Rh2Si in Pnma (0.2 at.% excess Si) was studied in r2SCAN + dilute-defect thermodynamics (remark: this method missed its lab check on diffusion in compounds), where its effective activation energy at 300 °C of diffusion by the Rh vacancy, formation plus migration (along c) equals 2.05 eV, its effective activation energy at 300 °C of diffusion by the Si antisite-vacancy pair, formation plus migration (along c) equals 1.44 eV, its effective activation energy at 300 °C of diffusion by the Rh interstitial, formation plus migration (along c) equals 5.60 eV and its effective activation energy at 300 °C of diffusion by the Si interstitial, formation plus migration (along c) equals 3.22 eV. RhSi in P213 (0.2 at.% excess Rh) was studied in PBEsol + dilute-defect thermodynamics (remark: the same calculation in r2SCAN missed its lab check on diffusion in compounds), where its effective activation energy at 300 °C of diffusion by the Rh vacancy, formation plus migration equals 5.17 eV, its effective activation energy at 300 °C of diffusion by the Si vacancy, formation plus migration equals 1.14 eV, its effective activation energy at 300 °C of diffusion by the Rh antisite-vacancy pair, formation plus migration equals 1.13 eV, its effective activation energy at 300 °C of diffusion by the Rh interstitial, formation plus migration equals 4.39 eV and its effective activation energy at 300 °C of diffusion by the Si interstitial, formation plus migration equals 6.79 eV.